First-principles data

At the LDA level, tetragonal NbTaSe₈ (P422) shows a near-Fermi-level density of states (DOS, window half-width ≈ 0.2 eV) of 0.264 states/eV per atom. According to WC, orthorhombic CrB has a near-Fermi-level density of states (DOS, window half-width ≈ 0.2 eV) of 0.667 states/eV per atom and an avg. Fermi velocity v_F of 3.403 10⁵ m/s.